Calculated properties

crystal  space group  functional  compression modulus [GPa]  measured
rhombohedral tricalcium silicate  #160  r2SCAN  109  -
orthorhombic Sc4SbS3  #65  r2SCAN  94  -
orthorhombic tin telluride (SnTe)  #62  r2SCAN+rVV10  25  SnTe (cubic, Fm-3m): bulk modulus 43.5 GPa (300 K)
tetragonal CaMg4Pd2  #136  r2SCAN  57  -